- Fe2CsS3 (space group C2/m, No. 12), neutral Cs vacancy, 24 atoms/cell: DFT (PBEsol) (remark: doubtful) cell spin magnetic moment 0.004 μB, largest single-site spin moment (m_max) 1.640 μB
- ordered Mg0.5Hg0.5Se (space group Cm, No. 8), (010) slab, t_film = 6.4 Å: HSE03 conduction band minimum below the vacuum level 3.9 eV
- Ca4ZnAl (space group P4/mmm), neutral Zn vacancy, 24-atom cell, from the pure elements: HSE06 hybrid DFT (remark: doubtful: it includes the strain energy of another functional's geometry) formation energy E_f 1.0 eV
- Cu2AuPd2 (space group C2/m, No. 12), (001) slab, t_film = 4.3 Å: TASK calculated E_gap 0.0 eV
- CuNiRu (space group P3m1, No. 156), substitutional Ir on the Ru site, 1 out of 9: rev-vdW-DF2 (remark: doubtful: it includes the strain energy of another functional's geometry) substitution energy -0.4 eV
- Cd3Hg2ZnSbSe5 (space group P1), middle pair: HSE06 hybrid DFT calculated widest DOS gap near the Fermi level E_F 0.860 eV, calculated energy of the lowest unoccupied state relative to the highest occupied state 0.860 eV
- Zn3Rh2IrZr3 (space group P-62m, No. 189), (10-10) slab, t_film = 18.8 Å: HSE06 hybrid DFT calculated E_gap 0.0 eV
- CeSbTe, (001)-oriented film, thickness of about 9 Å, with substitution of the outermost Te by Se: PBEsol+SOC calculated E_gap 0.0 eV
- ZnCuNiSr (space group R3m, No. 160), substitutional Li on the Zn site, 1 out of 8: HSE06 hybrid DFT electronic density of states near the Fermi level (within about 0.4 eV) 0.376 states/eV per atom
- TaCuLi2Te4 (space group P-42m, No. 111): DFT (PBEsol) (remark: doubtful) average volume per atom 31 Å^3/atom
- Al3Zn4AgBa2 (space group P-4m2, No. 115), neutral Ag vacancy, 40 atoms/cell: r2SCAN meta-GGA electronic density of states near the Fermi level (within about 0.4 eV) 0.481 states/eV per atom
- InSn2SbTe5 (space group P2_1, No. 4): rVV10 average volume per atom 35 Å^3/atom
- PtNi3Co8W4 (space group I4/mmm, No. 139): r2SCAN meta-GGA calculated E_gap 0.0 eV
- Fe8Mn3Si5 (space group Pm-3m, No. 221): DFT (PBEsol) electronic density of states near the Fermi level (within about 0.4 eV) 0.673 states/eV per atom, spin polarization near the Fermi level 80.24 %, Hill-averaged shear modulus G_H 120.8 GPa, Young's modulus E in the Hill approximation 314.5 GPa, C11 350.5 GPa, C12 220.9 GPa
- titanium dichloride (space group C2/m, No. 12), freestanding sheet, 2L: r2SCAN+D3(BJ) calculated minimum direct band gap 0.436 eV
- alpha-cristobalite germanium dioxide, neutral Ge vacancy, 24 atoms/cell: DFT (PBEsol) cell spin magnetic moment 4 μB, largest single-site spin moment (m_max) 0.810 μB